Computed values

GGA-PBEsol predicts that substitutional Co on the Pt site (CoPt) in Cu3Au-type PtCu3 (1 in every 8 substituted) (remark: doubtful) has a net spin moment of the cell of 1.656 μB.
GGA-PBEsol predicts that substitutional Sb on the Mo site (SbMo) (site 2 of 3) in TaMo3Se6Te2 in P3m1 (1 in every 9 substituted) (remark: doubtful) has a net spin moment of the cell of 0.000 μB.
DD-r²SCANH predicts that a neutral Rb-site vacancy (VRb) (site 2 of 2) in Rb4KI5 in Immm (periodic cell with 30 atoms) has a net spin moment of the cell of 1 μB and a largest spin moment on one atom of 0.197 μB.
N12 predicts that a neutral Na-site vacancy (VNa) (site 2 of 2) in Na2TlInS4 in P2/m (periodic cell with 32 atoms) has a net spin moment of the cell of 0.962 μB and a largest spin moment on one atom of 0.057 μB.
r²SCAN+D3(BJ)-ATM gives a neutral Mg-site vacancy (VMg) (site 1 of 2) in Mg3CdZn2O6 in C222 (periodic cell with 48 atoms) a net spin moment of the cell of 2 μB and a largest spin moment on one atom of 0.414 μB.
GGA-PBEsol gives Si substituting for P (site 1 of 2) in Ba3In2P4 in C2/c (1 in 16) a net spin moment of the cell of 0.928 μB and a largest spin moment on one atom of 0.270 μB.
GGA-PBEsol predicts that substitutional K on the La site (KLa) in monoclinic lanthanum tantalate in P21/c (1 in every 4 substituted) has a net spin moment of the cell of 2 μB and a largest spin moment on one atom of 0.380 μB.
r²SCAN+rVV10 gives a neutral Zr-site vacancy (VZr) (5-fold site) in Zr2N2O in C2/m (periodic cell with 30 atoms) a net spin moment of the cell of 2 μB and a largest spin moment on one atom of 0.435 μB.
HLE16 predicts that substitutional Sb on the S site (SbS) in Mg5SSe4 in Immm (1 in every 7 substituted) has a net spin moment of the cell of 0.997 μB and a largest spin moment on one atom of 0.323 μB.
PBEsol+D3 predicts that a neutral P-site vacancy (VP) (site 3 of 4) in InGa6P7 in P1 (periodic cell with 28 atoms) (remark: doubtful: the moment doesn't fit the electron count, so bands are partly filled on this k-mesh) has a net spin moment of the cell of 0.582 μB and a largest spin moment on one atom of 0.084 μB.
Hartree-Fock predicts that substitutional Fe on the Mn site (FeMn) in Cd2MnHgTe4 in Pmm2 (1 in every 4 substituted) has a net spin moment of the cell of 1 μB and a largest spin moment on one atom of 4.847 μB.
GGA-PBEsol gives neutral interstitial Au (Au_{i}) in Fr4AuCl3 in Cmmm (periodic cell with 32 atoms) a net spin moment of the cell of 1 μB and a largest spin moment on one atom of 0.137 μB.
r²SCAN+rVV10 predicts that neutral interstitial F (F_{i}) in CsNaPbF6 in P312 (periodic cell with 27 atoms) has a net spin moment of the cell of 1 μB and a largest spin moment on one atom of 0.501 μB.
r²SCAN predicts that substitutional O on the F site (OF) in calcium fluoride (CaF2) in Fm-3m (with 6.25% oxygen) has a net spin moment of the cell of 1 μB and a largest spin moment on one atom of 0.882 μB.
vdW-DF2 gives F substituting for O (site 4 of 5) in Li2UMo2O10 in P-1 (10% F) a net spin moment of the cell of 1 μB and a largest spin moment on one atom of 0.458 μB.
r²SCAN predicts that Y substituting for Zr (site 1 of 2) in HfZr4Co5 in P4/mmm (1 in 16) (remark: doubtful) has a net spin moment of the cell of 18.87 μB and a largest spin moment on one atom of 1.481 μB.
BEEF-vdW gives substitutional Sb on the Bi site (SbBi) in double perovskite Bi2MnNiO6 in P21/c (1 in every 8 substituted) a net spin moment of the cell of 20 μB and a largest spin moment on one atom of 2.815 μB.
r²SCAN gives substitutional P on the O site (PO) in RbAgO2 in C2/c (1 in every 16 substituted) a net spin moment of the cell of 1 μB and a largest spin moment on one atom of 0.475 μB.
r²SCAN gives substitutional Ba on the K site (BaK) (site 2 of 2) in K2InBiCl6 in R3 (1 in every 8 substituted) a net spin moment of the cell of 1 μB and a largest spin moment on one atom of 0.425 μB.
r²SCAN gives substitutional Sn on the As site (SnAs) in Rb5AgAs2 in R-3m (1 in every 8 substituted) a net spin moment of the cell of 1 μB and a largest spin moment on one atom of 0.209 μB.
r²SCAN+rVV10 predicts that neutral interstitial O (O_{i}) in LuPb2SbO6 in C2/m (periodic cell with 30 atoms) (remark: doubtful: the cell's symmetry or starting geometry may have kept it from a lower structure) has a net spin moment of the cell of 2 μB and a largest spin moment on one atom of 1.095 μB.
mBJ predicts that Rh substituting for Si in chalcopyrite ZnSiP2 in I-42d (12.5% Rh) has a net spin moment of the cell of 1 μB and a largest spin moment on one atom of 0.366 μB.
GGA-PBEsol gives substitutional Co on the Zn site (CoZn) in CZTS (Cu2ZnSnS4) in I-4 (1 in every 4 substituted) a net spin moment of the cell of 3 μB and a largest spin moment on one atom of 1.929 μB.
r²SCAN gives Sn substituting for B in Mg3BN3 in P4/mmm (1 in 4) a net spin moment of the cell of 1 μB and a largest spin moment on one atom of 0.129 μB.